DFT results

According to r2SCAN+rVV10, monoclinic W$_{5}$Si$_{3}$Te$_{3}$Se$_{7}$S$_{6}$ in No. 6 has a D$_{calc}$ of 5.83 g/cm³, an energy relative to competing phases of 75 meV/atom and a cohesive energy of 4.75 eV/atom.